Formula & Case & Theory & Remark & Minimum Rh–Rh bond length [Å] & Longest Rh–Rh bond [Å] & Rh(surface)-C(adsorbate) bond distance [Å] \\
\hline
bare Rh(111) & surface Rh atom (bonded to 9 Rh, and to 2 C of the adsorbate; 0.2 Å above the adsorbate-free surface's top heavy atom) beside the adsorbed product of the step Et* → CH2=CH2* + H* (earlier: Et is adsorbed alone), coverage 1.01 per nm² & r2SCAN+rVV10 & the product may have lower forms & 2.69 & 2.83 & 2.15 \\